Calculated properties

When Sn4Ta4TeSe3 (I4mm, tetragonal) (-2% biaxial strain in the (001) plane) is calculated with r2SCAN+D3(BJ), the volume is 22.3 Å³ per atom.
When a sheet of WMo2S6 (+4.5% biaxial strain in its plane) is calculated with GW (G₀W₀@r2SCAN), the theoretical energy gap is 1.63 eV.
We ran GFN1-xTB (tight binding) on Nb2WMoSe8 (Pmm2, orthorhombic) and found that its near-Fermi-level density of states (DOS, window half-width ≈ 0.4 eV) is 0.563 states/eV per atom.
We ran DFT (PBEsol) on Zr3GeP (Cmcm, orthorhombic) and found that its minimum optical phonon frequency ω_min at the Γ point (imaginary modes negative) is 85.09 cm⁻¹.